Q: What does PBEsol give for InAl₃P₂Sb₂ [R3m]?
A: The E_f is -0.21 eV/atom.

Q: What does r2SCAN give for Y₂IrIn [P4/mmm]?
A: The E_f is -0.77 eV/atom.

Q: What does WC give for Li₂HgSe [Fm-3m]?
A: The E_f is -0.73 eV/atom.

Task: estimate the PET-MAD-S 1.6 (machine-learned potential) result for YAu₃Ge [P4mm].
Answer: E_f -0.48 eV/atom

Task: estimate the vdW-DF2 result for Ti₂Mo₂Ru [I4/mmm] (remark: doubtful: it includes the strain energy of another functional's geometry).
Answer: E_f -0.39 eV/atom

Task: estimate the HSE06 result for WPtCuZn [F-43m].
Answer: E_f 0.13 eV/atom

Q: What does r2SCAN give for Ti2GaB6 [R-3m]?
A: The E_f is -0.51 eV/atom.

Q: What does r2SCAN give for Hf₃VP₄ [P3m1] (remark: doubtful)?
A: The E_f is -1.26 eV/atom.

Task: estimate the r²SCAN+SOC result for In₂GeS [R-3m].
Answer: E_f -0.20 eV/atom

Q: What does PET-OMat-S (machine-learned potential) give for Pt₂Au [I4/mmm]?
A: The E_f is 0.03 eV/atom.

Q: What does SevenNet-l3i5 (machine-learned potential) give for Ca4Al3GaO10 [C2/m]?
A: The E_f is -2.84 eV/atom.

Q: What does LDA give for Li3SbSe2Te2 [Cmm2] (remark: doubtful: it includes the strain energy of another functional's geometry)?
A: The E_f is -0.51 eV/atom.